Formula	Symmetry	Case	Theory	Remark	Substitution energy [eV]
Mg$_5$Rh$_6$Cu	C2/m	Pd substituting for Rh (PdRh) (next to 2 Cu, 6 Mg and 6 Rh), site fraction 1/12	DFT-HSE06	doubtful: it includes the strain energy of another functional's geometry	-0.79
AuAg3In2	P3m1	Hg substituting for Ag (site 4 of 6), 1 in 24	DFT (LDA)	doubtful: it includes the strain energy of another functional's geometry	-0.20
BaPd$_6$Si$_4$	P-6m2	In substituting for Si (InSi) (8-fold site), site fraction 1/12	DFT-HSE06	-	0.32
SrScPO	Pmc2$_1$	N substituting for O (NO), site fraction 1/8	DFT-r2SCAN	-	4.88
NaCl-type indium monoselenide	-	Na substituting for In (NaIn), site fraction 1/16	DFT-HSE06	doubtful: it includes the strain energy of another functional's geometry	-1.64
TaV$_2$MoO$_6$	P1	N substituting for O ($\mathrm{N_{O}}$) (site 2 of 2), site fraction 1/18	SOGGA	doubtful: it includes the strain energy of another functional's geometry	2.03
double perovskite Sr$_2$CaWO$_6$	P2$_1$/c	S substituting for O (SO) (site 1 of 3), site fraction 1/24	DFT-PBEsol	doubtful: the cell isn't fully relaxed	3.62
Mg$_2$GaSbN$_4$	Pmn2$_1$	Co substituting for Ga (CoGa), site fraction 1/4	DFT-PBEsol	-	2.84
Ga$_5$AlAsSb$_5$	Pm	Sn substituting for Ga (SnGa) (site 5 of 5), site fraction 1/20	DFT-r2SCAN	doubtful	0.77
Pt$_4$Zn$_3$Ga	C2/m	Tl substituting for Ga (TlGa), site fraction 1/4	DFT-HSE06	doubtful: it includes the strain energy of another functional's geometry	1.98
NaRuBi2O6	R3	N substituting for O (3-fold site), 1 in 18	BLYP	doubtful: it includes the strain energy of another functional's geometry	3.12
Hf$_3$Si$_2$	P4/mbm	Sb substituting for Si (SbSi), site fraction 1/12	DFT-HSE06	-	0.94
LiCd$_2$AlSe$_4$	I-4	Ni substituting for Al (NiAl), site fraction 1/5	DFT-r2SCAN	-	3.10
Ti$_5$Co$_3$	P4/mmm	Ni substituting for Co (NiCo) (13-fold site), site fraction 1/12	MACE-MPA-0 (machine-learned potential)	-	0.10
V5Se4	I4/m	Co substituting for V (12-fold site), 1 in 15	MACE-MPA-0 (machine-learned potential)	-	1.03
Cd5HgSe3Te3	P3m1	P substituting for Se (site 1 of 3), 1 in 9	DFT-PBEsol	-	1.79